{"compound": "the gas-phase reaction InMe2(NHtBu) → InMe2 + NHtBu", "method": "a collision-limit estimate on PBE0-D3(BJ)", "remark": "not checked against measurements", "upper limit of log10 k∞ (k∞ in s⁻¹) at 200 °C": -10.9, "upper limit of log10 k∞ (k∞ in s⁻¹) at 300 °C": -5.5, "upper limit of log10 k∞ (k∞ in s⁻¹) at 400 °C": -1.7}
{"compound": "the gas-phase dissociative electron attachment e⁻ + Ir(dmae) → Ir⁻ + dmae", "system": "dmae: 2-dimethylaminoethoxo", "method": "r2SCAN-D4//ωB97X-D3(BJ)", "remark": "not checked against measurements", "thermodynamic energy threshold E_thr at 0 K [eV]": 1.66}
{"compound": "SiHMe3 adsorbed on Ru(0001), with a quarter layer of O in hcp hollows (2×2)", "system": "intact molecule, surface coverage 0.99 nm^-2", "method": "r2SCAN+rVV10", "remark": "at best metastable, as a reacted form is lower in r2SCAN+rVV10", "shortest interfacial H-Ru bond, adsorbate H to substrate Ru [Å]": 1.74, "maximum change in Si–H bond length upon adsorption [Å]": 0.055, "maximum change in Si–C bond length upon adsorption [Å]": -0.015}
{"compound": "the aqueous conversion of [Ga(CH3N5)(OH)2(H2O)3]⁺ (octahedral, singlet, ligand bound by 1 ring N, protonated at ring N) to [Ga(CH3N5)(OH)2(H2O)2]⁺ (trigonal bipyramidal, singlet, ligand bound by 1 ring N, protonated at ring N)", "system": "balanced by liquid water; ligand, in any protonation state: 5-aminotetrazolate", "method": "LC-ωPBE-D3(BJ)/SMD//B3LYP-D4 with no outer waters", "remark": "not checked against measurements", "ΔG° at 25 °C [kJ/mol]": -19.7}
{"compound": "hydroxylated monoclinic HfO2(-111), with 2.3 terminal OH and 2.3 bridging OH per nm²", "system": "etch step *Hf + *OH + HF(g) → *Hf-F + H2O(g) (HF turning OH into H2O), 1.31 nm² cell", "method": "RPBE//r2SCAN+rVV10", "remark": "not checked against measurements; a better way to the gas may need less", "E_des of the gaseous product [eV]": 0.47}
{"compound": "reaction of Ga(CH3)3 with HCOOH to form Ga(HCOO)(CH3)2 and CH4 in the gas phase", "method": "PW6B95-D3(BJ)//ωB97X-D3(BJ)", "remark": "the same calculation in ωB97M-V missed its lab check on activation energies", "activation enthalpy at 298 K relative to the separated reactants on the singlet surface [kJ/mol]": -23.7}
{"compound": "gas-phase dissociation Nb(NtBu)Cl → Nb(NtBu) + Cl", "method": "r2SCAN-D4//ωB97X-D3(BJ)", "remark": "not checked against measurements", "bond dissociation energy at 0 K [eV]": 4.73}
{"compound": "O-deficient, Sc-doped monoclinic ZrO2 (P21/c), 6.25% of cation sites holding Sc and 1.56% of O sites empty for charge neutrality", "system": "epitaxially strained to the (001) plane of the polar phase at -3% biaxial strain, in its own lowest-energy orientation, single Zr30Sc2O63 SQS", "method": "r2SCAN", "remark": "not checked against measurements", "film energy relative to the polar orthorhombic phase (Pca2_1) film [meV per formula unit]": -39.3}
{"compound": "ligand-exchange pathway from IrF6 + SiH2Cl2 to IrClF5 + SiH2ClF in the gas phase", "method": "r2SCAN-D4//ωB97X-D3(BJ)", "remark": "not checked against measurements; DFT didn't confirm the whole path; strong spin-orbit coupling is left out", "transition-state enthalpy at 298 K (relative to the separated reactants, quartet path, step 2 of 2) [kJ/mol]": 125.9}
{"compound": "reaction Cu(hfac)2* → Cu(CF3C(O)CC(CF3)O)(hfac)* + H* on Al-terminated θ-CuAl2(001)", "system": "hfac: hexafluoroacetylacetonate", "method": "r2SCAN+rVV10//rev-vdW-DF2", "remark": "the same calculation in rev-vdW-DF2 missed its lab check; the surface itself rearranges; it probably has a faster way to split", "forward activation barrier from the adsorbed reactant [eV]": 2.59, "transition-state level on the energy profile, with the gas-phase reactant as zero [eV]": -3.91}
{"compound": "amorphous InGaZnO4 (a-InGaZnO4)", "system": "O atom (bonded to 1 In, 1 Ga and 1 Zn; 2.53 Å from the defect) at interstitial H (charge -1; as a hydroxyl; nearest metals Ga at 2.4 Å, Ga at 2.4 Å, Zn at 2.6 Å, Zn at 3.1 Å and Zn at 3.1 Å)", "method": "r2SCAN", "remark": "not checked against measurements; a learned potential made the glass; metals trap two of the electrons, and in HSE06 such forms are almost never as stable as charge +1; includes a lasting rearrangement of the glass; without the cell's charged background, about 0.2 eV higher per unit of positive charge; with the core hole its sign may differ", "initial-state oxygen 1s core-electron binding energy minus its mean value in the film without defects [eV]": -0.73, "O 1s binding energy shift in the initial-state approximation, relative to the same atom without the defect [eV]": -0.46}
{"compound": "free-standing (0001) film of 4 cation layers cut from hexagonal (P-3m1) La2O3", "system": "indices based on a 3.9 × 3.9 × 6.1 Å unit cell, 2×2 supercell, coverage of 3 H2O per 53 Å² on each side", "method": "one-shot HSE06 on r2SCAN+rVV10 orbitals and geometries", "remark": "not checked against measurements; the film left that phase as it relaxed, and what it became depends on the search; the phase may yet survive in DFT; sensitive to the arrangement of H; the k-mesh can miss a band edge", "ionisation energy (mean of both faces) [eV]": 5.19, "EA (average of both surfaces) [eV]": 0.83, "theoretical energy band gap (counting any surface states) [eV]": 4.35}
{"compound": "vacant O site near the boundary between non-crystalline Al2O3 and non-crystalline InGaZnO4", "system": "site with 2 Al and 1 In neighbors in amorphous Al2O3, 2.0 Å away from interface 1, electron chemical potential at the a-InGaZnO4 VBM, with respect to O2 molecules", "method": "r2SCAN", "remark": "one site in one model; not checked against measurements", "E_f (q = +1) [eV]": 3.38, "E_f (q = 0) [eV]": 4.94}
{"compound": "amorphous Al2O3 with 7.2×10¹⁴ OH/cm²", "system": "reaction O-H* + WOCl4 → O-WOCl3* + HCl, 1.11 nm² surface unit cell", "method": "r2SCAN+rVV10", "remark": "this method missed its lab check on barriers; a higher saddle may lie on the way; includes a surface proton's move; one patch of a glass that a learned potential made; other bonds change too; the slab has a lower form", "activation energy from the adsorbed state [eV]": 0.41}
{"compound": "SiH3SiH2* → SiH3* + SiH2* on Si-terminated NbSi2(10-12)", "method": "optB88-vdW//rev-vdW-DF2", "remark": "the same calculation in rev-vdW-DF2 missed its lab check; the surface itself rearranges; the barrier may be far too high, as the path may not begin at the reactant's lowest pose", "forward activation barrier from the adsorbed reactant [eV]": 0.59}
{"compound": "gas-phase reaction AlMeF2 → AlMeF + F", "method": "a collision-limit estimate on r2SCAN-D4//PBE0-D3(BJ)", "remark": "not checked against measurements", "upper limit of log10 k∞ (k∞ in s⁻¹) at 200 °C": -53.7, "upper limit of log10 k∞ (k∞ in s⁻¹) at 300 °C": -41.3, "upper limit of log10 k∞ (k∞ in s⁻¹) at 400 °C": -32.5}
{"compound": "aqueous species In(NO3)(OH)(H2O)4⁺", "system": "octahedral, singlet, ligand bound by 1 O; ligand, in any protonation state: nitrate", "method": "B3LYP-D4/C-PCM with no outer waters", "bond distance R(In–O) to the ligand [Å]": 2.236, "In–OH bond length [Å]": 2.046, "shortest indium–water bond length [Å]": 2.234, "greatest indium–oxygen bond length to an aqua ligand [Å]": 2.253}
{"compound": "GaPt", "space_group": "P213, no. 198", "system": "r²SCAN geometry", "method": "r2SCAN + Boltzmann transport with a constant mean free path", "remark": "not checked against measurements", "transverse Lorentz-force magnetoresistance Δρ/ρ (mean over three axes, B × MFP = 100 T nm) [%]": 1.7, "transverse Lorentz-force magnetoresistance Δρ/ρ (mean over three axes, B × MFP = 1000 T nm) [%]": 76, "three-axis-averaged longitudinal orbital magnetoresistance at Bλ = 100 T·nm [%]": 0.36, "three-axis-averaged longitudinal orbital magnetoresistance at Bλ = 1000 T·nm [%]": 9.2}
{"compound": "benzene adsorbed on α-quartz SiO2(0001) with 9.7 geminal silanols per nm²", "system": "intact molecule, surface coverage 0.70 nm^-2", "method": "r2SCAN+rVV10", "Q_Bader(adsorbate), net [e]": 0.02, "change in vacuum level on adsorption [eV]": -0.06}
{"compound": "Ru2Si", "space_group": "Pnma, no. 62", "method": "RPBE", "lattice parameter along the a axis [Å]": 5.3328, "cell length b [Å]": 4.0484, "unit-cell edge length c [Å]": 7.4769}
{"compound": "niobium trialuminide", "space_group": "I4/mmm, no. 139", "system": "ruthenium at the niobium position, TiAl3 prototype, Pearson symbol tI8", "method": "LAK + defect scattering theory", "remark": "not checked against measurements; only the initial slope, as a whole at.% may add far less", "average residual resistivity per at.% over crystal directions, dilute limit [μΩ cm per at.%]": 145}
{"compound": "rutile titanium dioxide", "system": "aluminum at the titanium position, charge +1, spin 1, about Cs symmetry, nucleus: Al with 6 O at 1.87 to 1.95 Å, part of the defect, 1.95 Å from the atom with the most spin", "method": "r2SCAN on HSE06 geometries", "remark": "the sign means little, as η is near 1", "²⁷Al quadrupolar coupling constant [MHz]": -1.54}
{"compound": "orthorhombic osmium diboride", "system": "at the r2SCAN equilibrium geometry, lattice constants ordered a < c < b", "method": "r2SCAN + SOC", "resistivity–mean free path product for transport along a, constant-λ approximation [×10⁻¹⁶ Ω m²]": 19.2, "ρλ along the b axis at constant λ [×10⁻¹⁶ Ω m²]": 13.6, "ρ₀λ product along c (constant mean free path approximation) [×10⁻¹⁶ Ω m²]": 16.8, "resistivity-mean free path product ρλ in the constant-λ approximation (from the orientationally averaged conductivity) [×10⁻¹⁶ Ω m²]": 16.2}
{"compound": "Pca2₁ Hf0.5Zr0.5O2 with 6.25% Ge on the cation sites", "system": "(001) film, -3% biaxial strain, Hf15Zr15Ge2O64 SQS cell, single domain, axis 1 = long axis, axis 3 ∥ P (fluorite reference)", "method": "r2SCAN+rVV10", "remark": "not checked against measurements", "elastic modulus C11 [GPa]": 463, "elastic modulus C22 [GPa]": 384, "elastic modulus C33 [GPa]": 393, "elastic modulus C23 [GPa]": 159, "elastic modulus C13 [GPa]": 139, "elastic modulus C12 [GPa]": 211}